| compound | symmetry | case | method | Fermi-referenced EB [eV] |
|---|---|---|---|---|
| AlTi3N4 | Pm-3m | Al 2p3/2 core level | HSE | 75.67 |